Computed values

r2SCAN+rVV10 with HSE06 band edges gives PbSe (100) [Fm-3m] on top of NaF (100) [Fm-3m], fit 2 a valence band offset Ev(PbSe) − Ev(NaF) of 4.41 eV and a conduction band offset Ec(PbSe) − Ec(NaF) of -4.11 eV.
r2SCAN+rVV10 with HSE06 band edges predicts that PtO2 (010) [Pnnm] on top of YScO3 (100) [Pnma] has a valence band offset Ev(PtO2) − Ev(YScO3) of 1.68 eV and a conduction band offset Ec(PtO2) − Ec(YScO3) of -2.51 eV.
dielectric-dependent PBE0 gives amorphous GeO2 on GaN (remark: a learned potential made the glass) a calculated gate dielectric bandgap of 6.64 eV.
r2SCAN+rVV10 with HSE06 band edges predicts that BaAgP (0001) [P6_3/mmc] on top of Sm2O2Te (103) [I4/mmm] (remark: 4f levels left out) has a valence band offset Ev(BaAgP) − Ev(Sm2O2Te) of 1.92 eV and a conduction band offset Ec(BaAgP) − Ec(Sm2O2Te) of 0.631 eV.
r2SCAN+rVV10 with HSE06 band edges gives a film of Pt (110) [Fm-3m] on Ag2MoO4 (110) [Fd-3m] (remark: this method failed a lab check: a barrier's change between two metals on one substrate) an electron Schottky barrier of 1.97 eV and a hole Schottky barrier of 1.53 eV.
r2SCAN+rVV10 predicts that R-3m RbLuO2(10-14) on Fm-3m NaF(100) has a work of separation of 0.624 J/m^2, a shortest nearest-neighbor distance across the interface of 2.30 angstrom and an interface dipole of -0.236 eV.
r2SCAN+rVV10 with HSE06 band edges gives Sr3P2O8 (0001) [R-3m] on top of GaP (110) [F-43m] a valence band offset Ev(Sr3P2O8) − Ev(GaP) of -0.260 eV and a conduction band offset Ec(Sr3P2O8) − Ec(GaP) of 5.06 eV.
r2SCAN predicts that Pd2Si on CdTe(001) has a γ_int of 0.879 J/m^2.